Computed values

Within r²SCAN+D3(BJ), 1T-TaS2 (P-3m1) is found to have a formation energy from the elements of -1.26 eV/atom. As measured, TaS2 (phase not stated) has a formation enthalpy of -354 kJ/mol (298.15 K).
Bi$_{2}$Se$_{2}$ICl (P3m1) (superlattice with a 1 + 1 repeat) was studied in rVV10 (remark: doubtful: it includes the strain energy of another functional's geometry), where its formation energy from the elements equals -0.66 eV/atom.
FeCo$_{2}$Pt$_{2}$Pd$_{3}$ (I4mm) (superlattice with a 1 + 1 repeat) was studied in PBEsol (remark: doubtful), where its formation energy from the elements equals -0.03 eV/atom.
Within PET-OMat-S (machine-learned potential), Ni$_{2}$PdPtSi$_{2}$ (P4mm) (superlattice with a 1 + 1 repeat) is found to have a formation energy from the elements of -0.66 eV/atom.
Hf2CuPd (P4mm) (1 + 1 superlattice) was studied in PBEsol+SOC (remark: doubtful: it includes the strain energy of another functional's geometry), where its formation energy from the elements equals -0.43 eV/atom.
Within PBEsol, LaNiSnGe (Cmcm) is found to have a formation energy from the elements of -0.77 eV/atom.
Within HSE06, Mg$_{2}$Cd$_{2}$Hg$_{2}$S$_{4}$TeSe (Cm) (superlattice with a 1 + 1 repeat) is found to have a formation energy from the elements of -0.76 eV/atom.
NbWIr$_{6}$ (P-6m2) (superlattice with a 1 + 1 repeat) was studied in r2SCAN, where its formation energy from the elements equals -0.53 eV/atom.
Within MS-B86bl, LaAuCuGa2 (P4/nmm) (remark: doubtful: it includes the strain energy of another functional's geometry) is found to have a formation energy from the elements of -0.63 eV/atom.
Zr$_{2}$TeSe (P2$_{1}$/c) (superlattice with a 2 + 2 repeat) was studied in PBEsol, where its formation energy from the elements equals -1.15 eV/atom.
Within RPA@r²SCAN, VPt (P4/mmm) is found to have a formation energy from the elements of -0.62 eV/atom.
BaSrCoGe (Pm) (superlattice with a 2 + 2 repeat) was studied in r2SCAN, where its formation energy from the elements equals -0.18 eV/atom.
CrHfC$_{2}$ (I4$_{1}$/amd) was studied in PBEsol, where its formation energy from the elements equals -0.27 eV/atom.
MnP-type IrSi (Pnma) was studied in r2SCAN, where its formation energy from the elements equals -0.73 eV/atom. When it is measured, the formation enthalpy is -134 kJ/mol (298 K).
MoBO4 (I-4, #82) was studied in r2SCAN, where its formation energy from the elements equals -2.11 eV/atom.
Within OFR2, HfZrCu$_{2}$Ga$_{2}$ (P-3m1) (superlattice with a 1 + 1 repeat) is found to have a formation energy from the elements of -0.44 eV/atom.
Within r²SCAN+rVV10, MoP (P63/mmc) (remark: doubtful: it includes the strain energy of another functional's geometry) is found to have a formation energy from the elements of -0.66 eV/atom.
Sc$_{3}$BiSe$_{2}$ (Immm) was studied in r2SCAN, where its formation energy from the elements equals -1.45 eV/atom.
LaAlY2Ag4 (P4/mmm) (1 + 1 superlattice) was studied in mBEEF (remark: doubtful: it includes the strain energy of another functional's geometry), where its formation energy from the elements equals -0.29 eV/atom.
BaAg2SbAs (I4mm) (1 + 1 superlattice) was studied in PBEsol, where its formation energy from the elements equals -0.50 eV/atom.
Within r2SCAN, C15 LaOs2 (Fd-3m) is found to have a formation energy from the elements of -0.03 eV/atom.
Within HSE06, Pb4Cd2Se3S3 (Pmmm) (1 + 1 superlattice) is found to have a formation energy from the elements of -0.57 eV/atom.
Within LDA, Cd$_{4}$SeTe$_{3}$ (R3m) (remark: doubtful: it includes the strain energy of another functional's geometry) is found to have a formation energy from the elements of -0.26 eV/atom.
Within N12, LiIn2AsS2 (I-4m2) is found to have a formation energy from the elements of -0.59 eV/atom.